Calculated properties

Fe2P3O10Cl (Pmn21, no. 31)
functional: r²SCAN
calculated least direct gap: 2.10 eV

Cd2TeSe (R3m, no. 160)
functional: HSE06
calculated least direct gap: 1.06 eV
calculated band gap with spin-orbit coupling: 0.77 eV

CrWO2Cl4 (C2/m, no. 12)
functional: r2SCAN+U+rVV10
calculated least direct gap: 2.12 eV

CuFeSe2 (I-42d, no. 122)
functional: r²SCAN
calculated least direct gap: 0.64 eV
calculated band gap with spin-orbit coupling: 0.43 eV